DFT results

1. SnSH2 (Cm), on the lattice of GeSH2: rVV10 (remark: without LO-TO splitting) highest-frequency Γ mode without LO–TO splitting 4241 cm-1
2. FeCa2BaO5 (Immm): r²SCAN net magnetic moment μ 0.44 μB/atom